First-principles data

- 2-atom Co cluster adsorbed on F-passivated Si(100)-2×1, one F bonded to every dimer atom, lowest energy found, reactions with the surface allowed: r2SCAN+rVV10 (remark: an atom lies within the surface; it reacts with the surface, and a lower structure may well be missing) smallest Co-Co separation within the cluster 2.45 Å, shortest interatomic distance to Si in the surface 2.17 Å, net Hirshfeld spin moment of the cluster 1.3 Bohr magnetons, adhesion energy from a single-point free-cluster reference at the supported geometry (positive if bound) 5.91 eV
- 5-atom Co nucleus on a Ru(0001) substrate, most stable structure that is 3D or stands on the surface: r2SCAN+rVV10 smallest Co-Co separation within the cluster 2.26 Å, shortest interatomic distance to Ru in the surface 2.44 Å, net Bader charge of the cluster 0.58 e, net Hirshfeld spin moment of the cluster 10.3 Bohr magnetons, adhesion energy from a single-point free-cluster reference at the supported geometry (positive if bound) 10.80 eV
- cobalt cluster (n = 3) on a bare NiAl(110) substrate, most stable structure that is 3D or stands on the surface: r2SCAN+rVV10 smallest Co-Co separation within the cluster 2.28 Å, shortest interatomic distance to Ni in the surface 2.37 Å, net Bader charge of the cluster -0.58 e, net Hirshfeld spin moment of the cluster 6.3 Bohr magnetons, adhesion energy from a single-point free-cluster reference at the supported geometry (positive if bound) 5.47 eV
- Co_6/TiN(111)-Ti (clean surface, Ti-terminated), most stable structure that is 3D or stands on the surface: PBEsol (remark: the slab's magnetism may be an artefact) smallest Co-Co separation within the cluster 2.21 Å, shortest interatomic distance to Ti in the surface 2.34 Å, net Bader charge of the cluster -2.92 e, net Hirshfeld spin moment of the cluster 7.5 Bohr magnetons, adhesion energy from a single-point free-cluster reference at the supported geometry (positive if bound) 14.40 eV
- cobalt cluster (n = 4) on a bare TiC(100) substrate, lowest-energy flat-lying configuration: r2SCAN+rVV10 smallest Co-Co separation within the cluster 2.20 Å, shortest interatomic distance to C in the surface 1.84 Å, net Bader charge of the cluster 0.45 e, net Hirshfeld spin moment of the cluster 7.6 Bohr magnetons, adhesion energy from a single-point free-cluster reference at the supported geometry (positive if bound) 8.52 eV
- a 6-atom Co cluster on monolayer MoSe2, lowest heaped or upright form: r2SCAN+rVV10 smallest Co-Co separation within the cluster 2.32 Å, shortest interatomic distance to Se in the surface 2.25 Å, net Bader charge of the cluster 0.86 e, net Hirshfeld spin moment of the cluster 11.9 Bohr magnetons, adhesion energy from a single-point free-cluster reference at the supported geometry (positive if bound) 3.86 eV
- a 4-atom Co cluster on Pt(111), lowest heaped or upright form: r2SCAN+rVV10 smallest Co-Co separation within the cluster 2.30 Å, shortest interatomic distance to Pt in the surface 2.47 Å, net Bader charge of the cluster 1.36 e, net Hirshfeld spin moment of the cluster 8.9 Bohr magnetons, adhesion energy from a single-point free-cluster reference at the supported geometry (positive if bound) 9.44 eV
- cluster of 3 Co atoms on a single layer of 1T-HfS2, most stable structure that is 3D or stands on the surface: r2SCAN+rVV10 smallest Co-Co separation within the cluster 2.26 Å, shortest interatomic distance to S in the surface 2.16 Å, net Bader charge of the cluster 0.75 e, net Hirshfeld spin moment of the cluster 5.5 Bohr magnetons, adhesion energy from a single-point free-cluster reference at the supported geometry (positive if bound) 4.70 eV